{"compound": "TlCl3", "space_group": "R-3c, #167", "method": "r2SCAN", "electronic dielectric permittivity εel (r2SCAN meta-GGA)": 4.96}
{"compound": "CsYO2", "space_group": "P6_3/mmc, #194", "method": "r2SCAN", "electronic dielectric permittivity εel (r2SCAN meta-GGA)": 3.83}
{"compound": "LiGeBr3", "space_group": "R-3", "method": "r2SCAN", "electronic dielectric permittivity εel (r2SCAN meta-GGA)": 4.54}
{"compound": "ordered Sr0.25Ca0.75O", "space_group": "Pm-3m, #221", "method": "r2SCAN", "electronic dielectric permittivity εel (r2SCAN meta-GGA)": 3.53}
{"compound": "rhombohedral YOF", "method": "r2SCAN", "electronic dielectric permittivity εel (r2SCAN meta-GGA)": 3.24}
{"compound": "CdI2-type MgI2", "space_group": "P-3m1, #164", "method": "r2SCAN", "electronic dielectric permittivity εel (r2SCAN meta-GGA)": 3.95}